## orthorhombic C2HN3PbS (space group Pbca)
r2SCAN+SOC results
SOC-induced valence-band spin splitting: 0.00 meV
valence-band spin-splitting coefficient α: 0.00 eV Å
CB spin splitting: 0.00 meV
spin-splitting coefficient α for conduction electrons: 0.00 eV Å

## triclinic C11H9FN2O2 (space group P-1)
r2SCAN+SOC results
SOC-induced valence-band spin splitting: 0.00 meV
valence-band spin-splitting coefficient α: 0.00 eV Å
CB spin splitting: 0.00 meV
spin-splitting coefficient α for conduction electrons: 0.00 eV Å

## monoclinic CeGe2O6 (space group C2/c)
r2SCAN+SOC results
SOC-induced valence-band spin splitting: 0.00 meV
valence-band spin-splitting coefficient α: 0.00 eV Å
CB spin splitting: 0.00 meV
spin-splitting coefficient α for conduction electrons: 0.00 eV Å

## triclinic MgCrO4·5H2O (space group P-1)
r2SCAN+SOC results
SOC-induced valence-band spin splitting: 0.00 meV
valence-band spin-splitting coefficient α: 0.00 eV Å
CB spin splitting: 0.00 meV
spin-splitting coefficient α for conduction electrons: 0.00 eV Å